Computed values

| Crystal | System | Functional | Remark | BE(O 1s) relative to E_vac of the surface prior to adsorption (single-line experimental calibration) [eV] | EB(O 1s) − EB(substrate O 1s) [eV] | Initial-state contribution to the O 1s core-level shift relative to the substrate peak [eV] | O 1s core-level shift from the substrate line (final-state part only) [eV] |
|---|---|---|---|---|---|---|---|
| hydroxylated monoclinic HfO₂(1̄11) surface (2.3 terminal OH/nm², 2.3 bridging OH/nm²) | surface O atom (bonded to 2 Hf, and to S of the adsorbate; 0.9 Å below the adsorbate-free surface's top heavy atom) beside adsorbed atomic S, coverage 0.76 per nm² | r2SCAN ΔSCF on r2SCAN+rVV10 geometries | its lab check passed, but had no case like this; a bond of the surface opens | 536.74 | 1.54 | 1.38 | 0.16 |